First-principles data

We ran r²SCAN+rVV10 on Ca/Nb co-doped zinc-blende GaN (4.17% Ca and 2.08% Nb, as fractions of cation sites) (fully relaxed, single Ga₄₅Ca₂NbN₄₈ SQS) and found that its volume per cation site is 23.20 Å³.
We ran r²SCAN on Hᵢ in CuAu-I ordered GaInAs₂ (space group P-4m2) (ordered model with (001) planes alternately In and Ga (mostly random in practice), defect charge +1, symmetry Cs) and found that its d(H–As) at the defect (64-atom host supercell, 1 k-point) is 1.538 Å and its total spin moment m_spin is 0 Bohr magnetons.
We ran r²SCAN on a Ga atom (bonded to 5 O; 2.77 Å from the defect) at an O vacancy holding two H (charge 0; as two H on metals; the missing O was bonded to 2 Ga and 1 Zn; nearest metals Ga at 1.9 Å, Zn at 1.9 Å, Ga at 2.2 Å, Ga at 2.8 Å and In at 3.6 Å) in amorphous In-Ga-Zn oxide (In:Ga:Zn = 2:1:1) (remark: not checked against measurements; a learned potential made the glass; includes a lasting rearrangement of the glass; with the core hole its sign may differ) and found that its initial-state ΔBE(Ga 1s) vs. the Ga mean in the defect-free film is 0.07 eV and its defect-induced initial-state shift in the Ga 1s binding energy of the same atom is -0.07 eV.
We ran transition-state theory on HSE06-D3(BJ)//r²SCAN+rVV10 on the reaction CF3COOH → C2HO2F3(CH3)* (in which the surface's Si-C bond parts, with what it took from the surface in brackets) on methyl-terminated amorphous SiO₂ with residual OH (2.8 Si-CH₃ and 1.4 OH per nm²), a model of SiOCH (supercell area 1.45 nm², p_gas = 10 Pa) (remark: r2SCAN+rVV10 missed its lab check on sticking probabilities; one patch of a glass that a learned potential made; the slab may have a lower form; with estimated vibrations) and found that its log10 of the rate constant from the adsorbed state in s⁻¹ at 250 °C is -15.6.
We ran scalar-relativistic CCSD(T) on an isolated neutral Ar–As atom pair (lowest state identified, atoms colliding head-on, vs. initial relative kinetic energy) (remark: not checked against measurements) and found that its r_min at 1 eV is 2.537 Å, its r_min at 3 eV is 2.051 Å, its r_min at 10 eV is 1.618 Å, its r_min at 30 eV is 1.325 Å, its r_min at 100 eV is 1.024 Å and its r_min at 300 eV is 0.751 Å.
When the band of the N-C stretch of CH2 bonded to C and N (mixed with the N-C stretch of CH3 bonded to N; skeletal bend at Hf bonded to three N and Si; the higher in wavenumber of 2 such; 3 modes per cell) at the reacting site after the step Si-H* + Hf(NEtMe)4 → Si-Hf(NEtMe)3* + HNEtMe on hydrogen-terminated silicon (100)-(2×1) with one hydrogen atom at each end of every dimer (lateral cell size 1.2 nm²) is calculated with rev-vdW-DF2 (remark: not checked against measurements; the product may have lower forms), the integrated IR absorption intensity per cell, polarised along the surface normal is 17 km/mol.
We ran RPBE on a Si₂O≡Si• centre near the interface of SiO₂ on Si₀.₇₅Ge₀.₂₅(001) pseudomorphically strained to Si (0.7 Å into the Si0.75Ge0.25 from interface 2, total charge 0, reaction: Si-H + H′2 → Si-H′ + HH′) (remark: one path at one site in one model; the same calculation in HSE06 missed its lab check) and found that its initial-state energy relative to the isolated neutral passivated site and gas-phase H₂ is 1.11 eV and its energy of the activated complex (ref. charge-neutral passivated site alone and free H₂) is 2.44 eV.
We ran r²SCAN on Mg_{Ti} in tetragonal BTO (space group P4mm) (remark: the perfect host is probably unstable at 0 K) and found that its Bader charge on Mg for defect charge state q = 0 is 1.75 e and its Bader charge on Mg for defect charge state q = -2 is 1.76 e.
When the reaction Ni(Cp)* → Ni(cyclo[CCHCHCHCH])* + H* on Al/Ni-terminated NiAl(110) precovered with 1.8 Ni(Cp) per nm² (simulation cell of 1.64 nm² in the surface plane) is calculated with optB88-vdW//rev-vdW-DF2 (remark: the same calculation in rev-vdW-DF2 missed its lab check on clean surfaces' barriers), the forward barrier E_a,fwd, referenced to the adsorbed reactant is 1.95 eV and the E_a of the reverse step, with the products adsorbed apart as the reference is 1.02 eV.
When the removal of one surface atom as Mo(g) on initially bare Mo(110), after adsorbing 7.2 Br per nm² (0.84 nm² cell) is calculated with RPBE//r²SCAN+rVV10 (remark: not checked against measurements; an upper bound), the energy cost of removal at the easiest site found, with any ligands abstracted from the surface is 6.45 eV.
We ran r²SCAN+rVV10 on HfO₂ in the polar orthorhombic Pca2_1 phase ((101) film, +3% epitaxial strain) and found that its volume per cation site is 34.28 Å³, its average anion off-centering along the polar direction, relative to the fluorite sites is 0.249 Å and its in-plane film stress, averaged over the two in-plane directions (tensile > 0) is 10.0 GPa.
When randomly placed interstitial H atoms in Ir (space group Fm-3m) (5.8 per 100 lattice sites, atoms at rest, averaged over directions) is calculated with PBEsol + Kubo-Greenwood (remark: not checked against measurements; the extrapolation to zero broadening is over 20% unsure; spin-orbit coupling, which is left out, would probably raise it), the ρ_0 is 1.3 μΩ-cm and the specific residual resistivity of the defects ρ_0/c is 0.23 μΩ cm per % of sites.
We ran r²SCAN on Zr_{Hf} in zircon-type hafnium orthosilicate and found that its Bader charge on Zr for defect charge state q = 0 is 2.77 e and its Bader charge on Zr for defect charge state q = -1 is 2.32 e.
When SiCl2SiCl3 adsorbed on Si-terminated CoSi2(111) is calculated with rev-vdW-DF2, the net QTAIM charge on the adsorbate is -0.22 e, the adsorbate-induced work function change, one adsorbate per 1.12 nm² is 0.52 eV and the highest harmonic wavenumber of the adsorbate is 559 cm^-1.
We ran scalar-relativistic r²SCAN on an isolated neutral S–Kr atom pair (spin treatment: unrestricted, state: lowest found) and found that its N↑ − N↓ at 1.1 Å separation is 0.00, its N↑ − N↓ at 1.2 Å separation is 0.00, its N↑ − N↓ at 1.3 Å separation is 0.00, its N↑ − N↓ at 1.4 Å separation is 0.00, its N↑ − N↓ at 1.5 Å separation is 0.00 and its N↑ − N↓ at 1.6 Å separation is 0.00.
We ran rev-vdW-DF2 on C₂H₅* + O* → C₂H₄* + OH* on Cu(111) (remark: not checked against measurements) and found that its ΔE of reaction with adsorbates at infinite separation is -0.46 eV.
We ran r²SCAN+rVV10 on the removal of one surface atom as NH3(g) on NH₂/NH-terminated a-Si₃N₄ with 5.2 HF/nm² adsorbed (rearranged structure) (lateral cell area of 1.16 nm²) (remark: not checked against measurements; a rebuilt layer, which a real surface needn't reach; an upper bound; one patch of a glass that a learned potential made) and found that its energy cost of removal at the easiest site found, with any ligands abstracted from the surface is 0.51 eV.
We ran scalar-relativistic ωB97M-V on an isolated neutral In–Pb atom pair (lowest electronic state found, relative to the separated-atom limit) (remark: not checked against measurements) and found that its interatomic potential energy U(r) at r = 0.4 Å is 8750.2 eV, its interatomic potential energy U(r) at r = 0.45 Å is 6131.9 eV, its interatomic potential energy U(r) at r = 0.5 Å is 4450.6 eV, its interatomic potential energy U(r) at r = 0.6 Å is 2512.2 eV, its interatomic potential energy U(r) at r = 0.7 Å is 1460.4 eV and its interatomic potential energy U(r) at r = 0.8 Å is 875.2 eV.
When the reaction Mg-O + H2O → Mg-OH + H-O of one molecule with one Mg-O bond in amorphous phase of MgAl₂O₄ (for cleavage of one typical Mg–O bond of length 2.05 Å, Mg center bound to 5 O, departing O bound to 3 Al and 1 Mg, angles at O of 96°, 111° and 114° to the bond) is calculated with r²SCAN on r²SCAN+rVV10 geometries (remark: barely checked against measurements; a learned potential made the glass; other bonds change too; probably about 0.2 eV too low, to judge by coupled cluster on molecules; the search is unsure in glasses with a metal; includes the molecule's move from another atom, where it may react more easily; next to no barrier is left with zero-point energy; the attacked bond doesn't fully break), the activation barrier ΔE‡ referenced to the molecule's most stable precursor state at the bond is 0.02 eV.
When one Ne atom in amorphous Nb2O5 (at one cell's bottleneck, in a ring of 5 Nb and 5 O atoms, centred 2.02 Å from the nearest atom of the undisturbed glass, closest contact Ne to O 2.32 Å, at the transition state) is calculated with r²SCAN+rVV10 (remark: a learned potential made the glass; the top is approximate, as no saddle converged), the neon partial charge from Bader analysis is -0.05 e, the largest single-atom displacement of the glass network is 0.31 Å and the glass-network distortion energy ΔE_dist is 0.28 eV.
When a freestanding (001)-oriented nonpolar Pbcn ZrO₂ thin film with a thickness of 6 cation layers (Miller indices referred to a 5.0 × 5.6 × 5.2 Å cell, clean surface) is calculated with r²SCAN+rVV10 (remark: not checked against measurements; the Pbcn crystal isn't quite a minimum; the film left that phase as it relaxed, and what it became depends on the search), the mean cation–O bond length for 2-coordinate O at the surface is 1.98 Å, the average Bader charge of surface O_2c is -1.21 e, the mean cation–O bond length for 4-coordinate O at the surface is 2.28 Å and the average Bader charge of surface O_4c is -1.39 e.
We ran scalar-relativistic CCSD(T) on an isolated neutral C–Cu atom pair (lowest electronic state found, relative to the separated-atom limit) (remark: not checked against measurements) and found that its interatomic potential energy U(r) at r = 0.125 Å is 8462.2 eV, its interatomic potential energy U(r) at r = 0.15 Å is 6128.3 eV, its interatomic potential energy U(r) at r = 0.2 Å is 3474.4 eV, its interatomic potential energy U(r) at r = 0.25 Å is 2137.1 eV, its interatomic potential energy U(r) at r = 0.3 Å is 1409.0 eV and its interatomic potential energy U(r) at r = 0.35 Å is 980.9 eV.
When the gas-phase dissociative ionization e⁻ + SiCl4(PMe3) → SiCl3(PMe3)⁺ + Cl + 2 e⁻ is calculated with ωB97M-V//ωB97X-D3(BJ) (remark: not checked against measurements), the thermochemical threshold at 0 K is 9.01 eV.
When one Xe atom in amorphous carbon-doped silicon oxide (SiCOH) with a methyl/Si molar ratio of unity (represented by Si₂₂C₂₂O₃₃H₆₆) (at the limiting aperture of a single model cell, centered 1.77 Å from the closest atom of the undeformed glass, with a nearest contact of 2.82 Å from diffusant Xe to network H) is calculated with r²SCAN+rVV10 (remark: not checked against measurements; the glass is a bond-switching model), the bottleneck energy of the easiest permeation path through the glass, relative to the permeant in vacuum is 0.24 eV, the activation energy for diffusion, from the most stable site to the top of the easiest path through the glass is 0.45 eV and the ZPVE contribution to the permeation energy barrier is 0.01 eV.
When the (Ge_{Ga} + V_{Ga}) complex in GaN (gallium(III) nitride) (charge -2, atom: Ge with 4 N at 1.79 to 1.91 Å, part of the defect) is calculated with r²SCAN, the net Bader charge on Ge in the ground state is 2.02 e.
We ran r²SCAN on Pdᵢ migration in Ge (germanium) (path: the lowest for long-range travel, charge 0) and found that its activation energy for migration is 0.09 eV.
We ran self-consistent HSE06 on r²SCAN+rVV10 geometries on the short-circuited Pt(111)/Pca2_1-Hf₀.₅Zr₀.₅O₂(001)/Pt(111) heterostructure (monodomain ordered-alloy ferroelectric 8 cation layers thick, fcc Pt constrained to its in-plane lattice, abrupt interfaces, polarization with respect to Fm-3m fluorite) (remark: the same calculation in HSE06 missed its lab check; the electrode is strained by up to 5.7%; an electrode reconstructed; a hybrid is unreliable in the metal) and found that its electron Schottky barrier height with polarization pointing away from the interface is 3.34 eV, its Schottky barrier for electrons Φ_Bn (P toward the contact) is 3.45 eV, its hole injection barrier at the electrode from which the polarization points away is 2.41 eV and its p-type SBH (polarization into the interface) is 2.31 eV.
When an O atom (bonded to 4 In at 2.14 to 2.28 Å) (the lower in coupling of 2 such) in In₂O₃ (amorphous) (quenched, defect-free, sample ID 3) is calculated with r²SCAN (remark: such values missed their lab check; a learned potential made the glass), the nuclear quadrupole coupling constant C_Q of ¹⁷O is -3.05 MHz and the quadrupolar asymmetry is 0.55.
We ran LC-ωPBE-D3(BJ)/SMD//B3LYP-D4 with no outer waters on the aqueous conversion of [MoCl2(OH)4]²⁻ (octahedral, triplet) to [MoOCl2(OH)2]²⁻ (trigonal bipyramidal, triplet) (water in the balanced reaction taken as liquid) (remark: not checked against measurements) and found that its standard free energy change ΔG° at 25 °C is 15.5 kJ/mol.
We ran harmonic transition-state theory on RPBE//rev-vdW-DF2 on the reaction SiH* → H* + Si* on Ru(10-15) and found that its base-10 logarithm of the per-site reverse rate constant in s⁻¹ at 300 °C and unit coverages is 9.5.
We ran transition-state theory on rev-vdW-DF2//r²SCAN+rVV10 (no better than guessing on published processes) on the initial uptake of bis(ethylcyclopentadienyl)ruthenium after the inhibitor (dimethylamino)trimethylsilane (100 Pa; a layer with a one-molecule gap in each cell wherever it stays) on bare Ru(0001) vs. amorphous Si₃N₄, NH₂ and NH densities 4.3 and 4.3 nm⁻² (10 Pa precursor partial pressure) (remark: this method missed its lab check on sticking probabilities; first steps on ideal surfaces, not a film's selectivity; one patch of a glass that a learned potential made; the slab has a lower form; this approach missed its lab check on selectivity; uptake on Ru(0001) may be too high; uptake on Si3N4 is rough) and found that its log10(R_Ru(0001)/R_Si₃N₄) for uptake at 150 °C is 24.3, its log10(R_Ru(0001)/R_Si₃N₄) for uptake at 250 °C is 20.7 and its log10(R_Ru(0001)/R_Si₃N₄) for uptake at 350 °C is 18.2.
We ran HSE06 on r²SCAN geometries on an O atom (bonded to 1 In, 1 Ga and 2 Zn; 3.91 Å from the defect) at interstitial H (charge +1; as a hydroxyl; nearest metals Zn at 2.4 Å, In at 2.4 Å, In at 2.7 Å, In at 2.8 Å and In at 3.0 Å) in amorphous multicomponent oxide with In, Ga and Zn cations in a mole ratio of 4:2:3 (remark: such values missed their lab check; a learned potential made the glass) and found that its nuclear quadrupole coupling constant C_Q of ¹⁷O is -2.84 MHz.